At the MACE-MPA-0 (machine-learned potential) level, the neutral O interstitial in epsilon-Ti$_2$N (P4$_2$/mnm) (24-atom host supercell, Ti-rich regime) shows an E$_{form}$ of -3.36 eV. According to DFT-PBEsol, the neutral Al vacancy (next to 8 Al and 4 Cu) in CuAl$_4$ (Immm) (35-atom host supercell, Al-rich regime) has an E$_{form}$ of 0.48 eV. At the SevenNet-l3i5 (machine-learned potential) level, a neutral F interstitial in Ga2AlN3 (P63mc) (36-atom cell, from the pure elements) shows an E$_{form}$ of 0.00 eV. At the MACE-MPA-0 (machine-learned potential) level, the neutral Al vacancy (next to 3 As and 1 P) in ordered AlP$_{0.25}$As$_{0.75}$ (Amm2) (64-atom supercell, elemental reference states) shows an E$_{form}$ of 3.43 eV. According to DFT-PBE, neutral Ga on the In site (site 1 of 2) in ordered In$_{0.4}$Ga$_{0.4}$Al$_{0.2}$As (R3m) (40-atom supercell, elemental reference states) (remark: doubtful: it includes the strain energy of another functional's geometry) has an E$_{form}$ of -0.50 eV. According to DFT-PBE, neutral Zn on the Mg site (site 1 of 2) in ordered Mg$_{0.75}$Zn$_{0.25}$O (P-6m2) (32-atom supercell, elemental reference states) has an E$_{form}$ of 2.63 eV. At the DFT-PBEsol level, a neutral P vacancy (7-fold site) in Sr3P4 (P1) (28-atom cell, P-rich) shows an E$_{form}$ of 1.73 eV. At the DFT-PBEsol level, a neutral Si vacancy in FeB-type HfSi (Pnma) (32-atom cell, Si-rich) shows an E$_{form}$ of 2.84 eV. At the DFT-PBEsol level, a neutral B interstitial in ThRu2B2 (Fddd) (30-atom cell, from the pure elements) shows an E$_{form}$ of 1.47 eV. According to DFT-PBE, neutral Te on the Se site in CdHg$_2$SeTe$_2$ (P3m1) (24-atom supercell, elemental reference states) has an E$_{form}$ of 0.19 eV. According to revPBE+D3, a neutral N vacancy (site 2 of 4) in Zn2GeSiN4 (Pc) (32-atom cell, from the pure elements) (remark: doubtful: it includes the strain energy of another functional's geometry) has an E$_{form}$ of 4.17 eV. At the DFT-PBE level, neutral Te on the Se site (next to 1 Bi and 2 Sb) in a sheet of ordered BiSbSe$_{1.5}$Te$_{1.5}$ (20-atom supercell, elemental reference states) shows an E$_{form}$ of 0.13 eV. According to SevenNet-l3i5 (machine-learned potential), neutral Sn on the Ge site in SnGeSi$_4$ (Imm2) (30-atom supercell, elemental reference states) has an E$_{form}$ of 0.51 eV. According to PET-OMat-S (machine-learned potential), neutral Nb on the Fe site in ZrNbFe$_4$ (F-43m) (24-atom supercell, elemental reference states) has an E$_{form}$ of 1.04 eV. According to DFT-PBE, neutral Si on the Sn site in SnSi$_2$Ge$_3$ (Imm2) (30-atom supercell, elemental reference states) has an E$_{form}$ of -0.24 eV. According to DFT-PBE, neutral Te on the Ta site in TaMoS$_2$Te$_2$ (P-6m2) (24-atom supercell, elemental reference states) (remark: doubtful: it includes the strain energy of another functional's geometry) has an E$_{form}$ of 5.21 eV. According to DFT (LDA), a neutral Al-on-In antisite in InAlN2 (I-42d) (32-atom cell, from the pure elements) has an E$_{form}$ of -2.58 eV. At the DFT-PBE level, neutral Se on the Te site (site 1 of 2) in ordered ZnS$_{0.2}$Se$_{0.4}$Te$_{0.4}$ (Cm) (30-atom supercell, elemental reference states) (remark: doubtful: it includes the strain energy of another functional's geometry) shows an E$_{form}$ of -0.84 eV. At the MACE-MPA-0 (machine-learned potential) level, the neutral Ta vacancy (site 2 of 2) in ordered Ta$_{0.8}$Nb$_{0.2}$N (P-6m2) (40-atom supercell, elemental reference states) shows an E$_{form}$ of 2.15 eV. At the revPBE level, neutral Zn on the As site (next to 1 Cd and 6 Mg) in ordered Mg$_2$Cd$_{0.5}$Zn$_{0.5}$As$_2$ (P1) (30-atom supercell, elemental reference states) (remark: doubtful: it includes the strain energy of another functional's geometry) shows an E$_{form}$ of 2.58 eV. At the r2SCAN+rVV10 level, a neutral Y-on-Sc antisite in Y2ScInN4 (I-4m2) (32-atom cell, from the pure elements) (remark: doubtful: it includes the strain energy of another functional's geometry) shows an E$_{form}$ of 0.15 eV. At the PBE+D3 level, a neutral S vacancy in Al4TeSe2S (P3m1) (32-atom cell, from the pure elements) (remark: doubtful: it includes the strain energy of another functional's geometry) shows an E$_{form}$ of 4.09 eV. According to DFT (r2SCAN), a neutral Se vacancy in TiSe (P63/mmc) (36-atom cell, Ti-rich) (remark: doubtful: it includes the strain energy of another functional's geometry) has an E$_{form}$ of 1.58 eV. At the r2SCAN+SOC level, the neutral Sb vacancy (next to 1 Ga and 3 In) in In$_2$GaSb$_3$ (P3m1) (24-atom supercell, elemental reference states) (remark: doubtful: it includes the strain energy of another functional's geometry) shows an E$_{form}$ of 2.42 eV.